Computed values

Task: estimate the PET-OMat-S (machine-learned potential) result for Th4Al7Zn (C2221) (middle pair).
Answer: E_int of the pair (< 0 for attraction) 0.015 eV

Task: estimate the GFN1-xTB (tight binding) result for Ga8SbAs7 (Fmm2) (close pair).
Answer: E_int of the pair (< 0 for attraction) -0.008 eV

Q: What does DFT-PBE give for In7SnSb6As2 (Cm) (far pair) (remark: doubtful)?
A: The E_int of the pair (< 0 for attraction) is 0.432 eV.

Task: estimate the DFT (LDA) result for Mg2Cd4Zn4TeS9 (R3m) (far pair) (remark: doubtful: it includes the strain energy of another functional's geometry).
Answer: E_int of the pair (< 0 for attraction) -0.527 eV

Task: estimate the DFT-r2SCAN result for Sc8Al7Au (I4/mmm) (close pair) (remark: doubtful).
Answer: E_int of the pair (< 0 for attraction) -0.302 eV

Task: estimate the DFT-r2SCAN result for Na5MgAg2O4 (P1) (middle pair) (remark: doubtful: it includes the strain energy of another functional's geometry).
Answer: E_int of the pair (< 0 for attraction) -0.701 eV

Task: estimate the PET-MAD-S 1.6 (machine-learned potential) result for Nb2Sn2S5ClSe2 (Cm) (far pair) (remark: doubtful: it includes the strain energy of another functional's geometry).
Answer: E_int of the pair (< 0 for attraction) 1.007 eV

Q: What does DFT (LDA) give for Al7SnSe6S2 (P3m1) (close pair) (remark: doubtful: it includes the strain energy of another functional's geometry)?
A: The E_int of the pair (< 0 for attraction) is 0.198 eV.

Q: What does optB88-vdW give for Y6O8Cl (P-1) (middle pair) (remark: doubtful: it includes the strain energy of another functional's geometry)?
A: The E_int of the pair (< 0 for attraction) is -1.001 eV.

Task: estimate the AM05 result for Li8I7Br (I4/mmm) (far pair) (remark: doubtful: it includes the strain energy of another functional's geometry).
Answer: E_int of the pair (< 0 for attraction) 0.015 eV

Q: What does DFT-PBE give for Si8Ge7S (R3m) (far pair) (remark: doubtful: it includes the strain energy of another functional's geometry)?
A: The E_int of the pair (< 0 for attraction) is 0.352 eV.

Task: estimate the DFT-PBEsol result for Li8BC7 (P-1) (middle pair).
Answer: E_int of the pair (< 0 for attraction) -3.884 eV

Q: What does DFT (LDA) give for Si9C8N (Cm) (close pair) (remark: doubtful)?
A: The E_int of the pair (< 0 for attraction) is 0.144 eV.

Task: estimate the PET-OMat-S (machine-learned potential) result for Ti2Pt6Si7Ge (P1) (far pair).
Answer: E_int of the pair (< 0 for attraction) -0.034 eV

Task: estimate the DFT-PBE result for CdPd7Si4 (P1) (close pair) (remark: doubtful: it includes the strain energy of another functional's geometry).
Answer: E_int of the pair (< 0 for attraction) -0.761 eV

Task: estimate the SCAN result for GeSn3PO7 (Pmm2) (middle pair) (remark: doubtful: it includes the strain energy of another functional's geometry).
Answer: E_int of the pair (< 0 for attraction) -1.153 eV

Q: What does PET-OMAD-S (machine-learned potential) give for BiSi15 (P-1) (close pair)?
A: The E_int of the pair (< 0 for attraction) is 0.193 eV.

Task: estimate the MACE-MPA-0 (machine-learned potential) result for Zn9Te8Cl (Cm) (close pair).
Answer: E_int of the pair (< 0 for attraction) 0.960 eV

Task: estimate the PET-MAD-S 1.6 (machine-learned potential) result for B2Si13Sn15 (P1) (far pair).
Answer: E_int of the pair (< 0 for attraction) -0.212 eV

Q: What does DFT-r2SCAN give for Pt2Pd2Te7S (Cm) (close pair) (remark: doubtful: it includes the strain energy of another functional's geometry)?
A: The E_int of the pair (< 0 for attraction) is -0.088 eV.

Task: estimate the DFT-PBEsol result for Si6CN7 (Pm) (middle pair).
Answer: E_int of the pair (< 0 for attraction) -0.100 eV

Q: What does optB88-vdW give for Hg6S5I (P1) (far pair) (remark: doubtful: it includes the strain energy of another functional's geometry)?
A: The E_int of the pair (< 0 for attraction) is 1.484 eV.

Q: What does DFT (LDA) give for Hg9Zn9P2S16 (Cm) (middle pair) (remark: doubtful: it includes the strain energy of another functional's geometry)?
A: The E_int of the pair (< 0 for attraction) is -0.219 eV.

Q: What does MACE-MPA-0 (machine-learned potential) give for GaSn7Ge8 (Cm) (close pair)?
A: The E_int of the pair (< 0 for attraction) is 0.062 eV.

Task: estimate the PBE+D3(BJ) result for Ga2Al6SiN7 (Fmm2) (close pair) (remark: doubtful: it includes the strain energy of another functional's geometry).
Answer: E_int of the pair (< 0 for attraction) -4.118 eV

Task: estimate the PW91 result for Si7P (Amm2) (middle pair).
Answer: E_int of the pair (< 0 for attraction) 0.087 eV

Task: estimate the PET-OMat-S (machine-learned potential) result for Sn2Re2AsS7 (Cm) (middle pair) (remark: doubtful: it includes the strain energy of another functional's geometry).
Answer: E_int of the pair (< 0 for attraction) 0.159 eV

Task: estimate the SevenNet-l3i5+D3(BJ) (machine-learned potential) result for In5SiGa2Te2Se6 (Cm) (middle pair) (remark: doubtful: the cell, or its vacuum, may be too small for this result).
Answer: E_int of the pair (< 0 for attraction) 0.391 eV

Q: What does vdW-DF give for Pt4S2SbSe5 (Cm) (close pair) (remark: doubtful: it includes the strain energy of another functional's geometry)?
A: The E_int of the pair (< 0 for attraction) is -0.279 eV.

Q: What does DFT-PBEsol give for Sr3In6PbAs5 (P3) (far pair) (remark: doubtful)?
A: The E_int of the pair (< 0 for attraction) is -0.247 eV.

Task: estimate the PBE+D3(BJ) result for Sb2Se25 (P1) (close pair) (remark: doubtful: it includes the strain energy of another functional's geometry).
Answer: E_int of the pair (< 0 for attraction) 0.428 eV

Task: estimate the MACE-MPA-0 (machine-learned potential) result for Mg4Zn2O5Cl (P3m1) (far pair) (remark: doubtful: the cells may differ in a second way, such as a distortion that only some of them made, so their differences needn't come from the stated change).
Answer: E_int of the pair (< 0 for attraction) 1.867 eV